Computed values

LaAu2Cu2 in I4/mmm was studied in AM05, where its electronic DOS in a window of about ±0.2 eV centered on the Fermi energy equals 0.405 states/eV per atom.